Simulation summary

MoRu6Co (Cmm2), +1.6% axial strain along [010] at fixed cross-section | r2SCAN meta-GGA | mean distance to the nearest neighbour 2.640 Å | shortest distance from Ru to its first shell of neighbours 2.630 Å | longest distance from Ru to its first shell of neighbours 2.779 Å